Simulation summary

HfSnS4 (No. 74), (010) plane strained biaxially by -0.75% by PBE => unit-cell parameter a 7.280 Å, unit cell dimension b 7.470 Å, cell parameter along the c axis 10.55 Å, density 4.926 g/cm³, ⟨dNN⟩ 2.569 Å, minimum first-shell distance around Sn 2.588 Å
cubic silver(I) oxide by PBE+U => VRH shear modulus G 1.68 GPa, E_VRH 4.99 GPa, elastic stiffness constant C11 73.18 GPa, elastic stiffness constant C12 68.42 GPa, elastic stiffness constant C44 1.32 GPa